First-principles data

Crystal & Symmetry & System & Theory & Remark & Result \\
\hline
CdZn3Pb2O6 & C2, No. 5 & - & HSE & - & wavenumber of the lowest-lying optical phonon at the Brillouin zone centre (negative if imaginary) -183.1 cm^-1 \\
C15 Cr2Ti & - & ε_biax = +3% in the (001) plane, all other strains zero & GGA-PBEsol & - & wavenumber of the lowest-lying optical phonon at the Brillouin zone centre (negative if imaginary) 210.2 cm^-1 \\
IrRuSc2 & P4/mmm, No. 123 & - & HSE & - & wavenumber of the lowest-lying optical phonon at the Brillouin zone centre (negative if imaginary) 139.5 cm^-1 \\
Ge2Sn4Se5Te & P3m1 & -0.5% biaxial strain in the (11-20) plane & N12 & - & wavenumber of the lowest-lying optical phonon at the Brillouin zone centre (negative if imaginary) 28.23 cm^-1 \\
Zn3Hg2MgTe6 & P3m1, No. 156 & uniaxially strained by -2.4% along [0001] & r²SCAN & - & wavenumber of the lowest-lying optical phonon at the Brillouin zone centre (negative if imaginary) 15.87 cm^-1 \\
Al2NP & P-4m2, No. 115 & - & PBEsol+D4 & - & wavenumber of the lowest-lying optical phonon at the Brillouin zone centre (negative if imaginary) 105.9 cm^-1; direction-averaged optical dielectric constant 7.556; static refractive index n(0) averaged over directions 2.749; ne − no 0.110 \\
CaSrSbI & R3m, No. 160 & - & PET-OMAD-S (machine-learned potential) & - & wavenumber of the lowest-lying optical phonon at the Brillouin zone centre (negative if imaginary) 51.21 cm^-1; κl,avg (300 K) 0.769 W/m·K; in-plane (⊥ c) lattice thermal conductivity at 300 K 0.812 W/m·K; c-axis phonon thermal conductivity κph at T = 300 K 0.682 W/m·K; κl,avg (300 K, no isotope scattering) 0.772 W/m·K \\
Al2CO (aluminum monoxycarbide) & I-42d, No. 122 & - & r²SCAN & - & wavenumber of the lowest-lying optical phonon at the Brillouin zone centre (negative if imaginary) 277.2 cm^-1; κl,avg (300 K) 42.16 W/m·K; in-plane (⊥ c) lattice thermal conductivity at 300 K 39.64 W/m·K; c-axis phonon thermal conductivity κph at T = 300 K 47.19 W/m·K; κl,avg (300 K, no isotope scattering) 42.23 W/m·K \\
Ru3HfB & Pm-3m, No. 221 & - & MACE-MPA-0 (machine-learned potential) & - & wavenumber of the lowest-lying optical phonon at the Brillouin zone centre (negative if imaginary) 104.7 cm^-1 \\
Pd8CuCo & Cmmm, No. 65 & - & r²SCAN & - & wavenumber of the lowest-lying optical phonon at the Brillouin zone centre (negative if imaginary) 84.77 cm^-1 \\
Nb4S5Se3 & P3m1, No. 156 & - & r2SCAN+D3(BJ) & - & wavenumber of the lowest-lying optical phonon at the Brillouin zone centre (negative if imaginary) 13.16 cm^-1 \\
PtAg3 & Pm-3m & - & vdW-DF2 & - & wavenumber of the lowest-lying optical phonon at the Brillouin zone centre (negative if imaginary) 85.74 cm^-1 \\
BaSi2 & P6/mmm & - & BEEF-vdW & - & wavenumber of the lowest-lying optical phonon at the Brillouin zone centre (negative if imaginary) -84.44 cm^-1 \\
VMo4TaC3 & P3m1, No. 156 & - & PET-OMat-S (machine-learned potential) & - & wavenumber of the lowest-lying optical phonon at the Brillouin zone centre (negative if imaginary) 58.04 cm^-1 \\
SnMgCs2Te4 & I-42m, No. 121 & - & GGA-PBEsol & - & wavenumber of the lowest-lying optical phonon at the Brillouin zone centre (negative if imaginary) 40.46 cm^-1; direction-averaged optical dielectric constant 6.648; static refractive index n(0) averaged over directions 2.578 \\
Sn2TiO6 & P-31m, No. 162 & - & LDA & - & wavenumber of the lowest-lying optical phonon at the Brillouin zone centre (negative if imaginary) 74.29 cm^-1; direction-averaged optical dielectric constant 5.748; static refractive index n(0) averaged over directions 2.398; ne − no -0.004 \\
Y2ZrP3 & I4/mmm & -0.5% biaxial strain in the (001) plane & PET-OMat-S (machine-learned potential) & - & wavenumber of the lowest-lying optical phonon at the Brillouin zone centre (negative if imaginary) 100.9 cm^-1 \\
SrSnZnSb2 & Cmc21 & - & r²SCAN & doubtful: it relaxed to a cell whose proportions differ from the given one's by over 8% & wavenumber of the lowest-lying optical phonon at the Brillouin zone centre (negative if imaginary) 40.24 cm^-1 \\
Ta2Zr2CN & P2/m, No. 10 & - & r2SCAN+D3(BJ) & - & wavenumber of the lowest-lying optical phonon at the Brillouin zone centre (negative if imaginary) 90.73 cm^-1 \\
Al3PtZr3Ge2 & P-62m, No. 189 & - & PET-OMat-S (machine-learned potential) & - & wavenumber of the lowest-lying optical phonon at the Brillouin zone centre (negative if imaginary) 75.16 cm^-1 \\
Ga3InSbAs3 & Pm, No. 6 & - & r²SCAN & - & wavenumber of the lowest-lying optical phonon at the Brillouin zone centre (negative if imaginary) 28.49 cm^-1 \\
CsClF6 & R-3, No. 148 & ε_biax = +1.6% in the (0001) plane, all other strains zero & r2SCAN+D3(BJ)-ATM & - & wavenumber of the lowest-lying optical phonon at the Brillouin zone centre (negative if imaginary) 58.48 cm^-1; direction-averaged optical dielectric constant 2.396; static refractive index n(0) averaged over directions 1.548; ne − no 0.020 \\
AgMgCsTe2 & Cmme, No. 67 & - & GGA-PBEsol & - & wavenumber of the lowest-lying optical phonon at the Brillouin zone centre (negative if imaginary) -36.16 cm^-1; direction-averaged optical dielectric constant 5.773; static refractive index n(0) averaged over directions 2.403 \\
SnH4 (stannane) & C2/c, No. 15 & - & LDA & - & wavenumber of the lowest-lying optical phonon at the Brillouin zone centre (negative if imaginary) 32.48 cm^-1 \\
Al2GaInP2Sb2 & P2, No. 3 & ε_biax = +2.4% in the (001) plane, all other strains zero & r²SCAN & - & wavenumber of the lowest-lying optical phonon at the Brillouin zone centre (negative if imaginary) 65.04 cm^-1 \\
Mg3GeO & Pm-3m, No. 221 & - & GGA-PBEsol & - & wavenumber of the lowest-lying optical phonon at the Brillouin zone centre (negative if imaginary) 155.2 cm^-1 \\
AuRb4Br3 & Cmmm, No. 65 & in the Cs4AuBr3 lattice & GAM & - & wavenumber of the lowest-lying optical phonon at the Brillouin zone centre (negative if imaginary) 10.66 cm^-1 \\
AlGa2SbO7 & Cm & - & GGA-PBEsol & - & wavenumber of the lowest-lying optical phonon at the Brillouin zone centre (negative if imaginary) 14.24 cm^-1; direction-averaged optical dielectric constant 4.093; static refractive index n(0) averaged over directions 2.023 \\
wolframite-type gallium tantalate & - & - & HSE & - & wavenumber of the lowest-lying optical phonon at the Brillouin zone centre (negative if imaginary) 117.2 cm^-1 \\
SnPtS2Te2 & P2/m & -3.6% uniaxial strain along [100] & optB88-vdW & - & wavenumber of the lowest-lying optical phonon at the Brillouin zone centre (negative if imaginary) 69.60 cm^-1 \\
MoTi2GeSi5 & C2, No. 5 & - & GGA-PBEsol & - & wavenumber of the lowest-lying optical phonon at the Brillouin zone centre (negative if imaginary) 130.1 cm^-1; λ 0.231; electronic MFP λe (T = 300 K) 14.33 nm \\
AlAsS4 & I-4, No. 82 & - & r²SCAN & - & wavenumber of the lowest-lying optical phonon at the Brillouin zone centre (negative if imaginary) 98.90 cm^-1; direction-averaged optical dielectric constant 5.027; static refractive index n(0) averaged over directions 2.242; ne − no 0.049 \\